Simulation summary

FTbTe(221) surface [P2$_1$3, no. 198] by r2SCAN -> surface energy γ 0.55 J/m^2
AlSb, temperature: 300 by r2SCAN+rVV10 -> κ$_{ph}$ ∥ c (300 K, BTE, r2SCAN) 56.14 W/m-K [experiment: thermal conductivity 0.6 W/(cm K) (298 K, lattice part)]
Dy$_6$O$_{12}$W [R-3, no. 148] by r2SCAN -> calculated density 8.78 g cm⁻³
HfO(10-11) surface [P-62m, no. 189] by r2SCAN -> vacuum work function 3.24 eV